Simulation summary

Task: estimate the r2SCAN+rVV10 result for tetragonal CaMoO4(112) with a fcc Co(110) overlayer (remark: this method failed a lab check: work of separation).
Answer: W_sep 1.27 J/m^2

Q: What does r2SCAN+rVV10 give for orthorhombic ZnGeN2(100) with a 1T'-MoTe2(001) overlayer?
A: The minimum distance across the interface d_min is 2.36 Å and the interface dipole Δ is -0.382 eV.

Q: What does r2SCAN with hybrid band edges give for an a-Y0.7Ti0.3O1.65 gate dielectric on GaN (remark: a learned potential made the glass)?
A: The hole barrier height is 1.06 eV.

Task: estimate the r2SCAN+rVV10 with HSE06 band edges result for the β-gallia-type Ga2O3(100)/Ir(001) interface.
Answer: barrier height ΦBn 0.803 eV
When Ir on Ga2O3 (β) is measured, the Schottky barrier for electrons is 1.29 eV (n-type, e-beam evaporated contact, ideality factor 1.45, I-V).

Task: estimate the r2SCAN+rVV10 result for Fm-3m Pd(100) on Fd-3m ZrW2(111), fit 4.
Answer: W_sep 5.67 J/m^2, minimum distance across the interface d_min 2.46 Å and Φ(Pd) − Φ(ZrW2) 0.132 eV

Q: What does r2SCAN+rVV10 give for cubic BaO(100) with a rhombohedral NaHoS2(10-14) overlayer?
A: The W_sep is 1.17 J/m^2, the minimum distance across the interface d_min is 2.21 Å and the interface dipole Δ is 3.00 eV.

Task: estimate the r2SCAN+rVV10 result for orthorhombic LaYO3(110) with a trigonal TiSe2(0001) overlayer.
Answer: minimum distance across the interface d_min 3.18 Å and interface dipole Δ 1.05 eV

Task: estimate the r2SCAN+rVV10 result for tetragonal Sr4As2O(101) with a hexagonal SrAgP(0001) overlayer.
Answer: W_sep 1.01 J/m^2, minimum distance across the interface d_min 2.30 Å and interface dipole Δ 0.909 eV

Q: What does r2SCAN with HSE06 band edges give for CoMg on amorphous ZrO2 (remark: a learned potential made the glass; doubtful)?
A: The barrier height ΦBp is 4.33 eV.

Q: What does r2SCAN+rVV10 with HSE06 band edges give for cubic ZnAl2O4(100) grown on tetragonal BaTiO3(100)?
A: The band offset VBM(ZnAl2O4) − VBM(BaTiO3) is -1.94 eV and the band offset CBM(ZnAl2O4) − CBM(BaTiO3) is 0.812 eV.

Q: What does r2SCAN with hybrid band edges give for an a-Hf0.5Sn0.5O1.22N0.52 gate dielectric on GaN (remark: a learned potential made the glass)?
A: The hole barrier height is 0.302 eV.

Task: estimate the r2SCAN+rVV10 result for orthorhombic AlGaN2(010) [wurtzite (10-10)] with a 1T-PtTe2(0001) overlayer.
Answer: minimum distance across the interface d_min 2.85 Å and interface dipole Δ -0.424 eV